DFT results

C_Si near the 4H-SiC(1-100)/SiO2 interface (in 4H-SiC at 0.3 Å from interface 2, a (3C, 1O)-coordinated site) was studied in HSE06 (remark: one site in one model), where its total spin magnetisation in charge state -2 equals 0.00 μ_B, its d_min of the C atom (bond to C, q = -2) equals 1.605 Å and its IAO-based partial atomic charge on C at total charge -2 equals -0.26 e.